{"compound": "wolframite-type manganese(II) molybdate", "space_group": "P2/c, #13", "system": "(001)-oriented surface, thickness t = 9.9 Å", "method": "GGA-PBE", "remark": "not the ground state", "ionization potential [eV]": 5.63}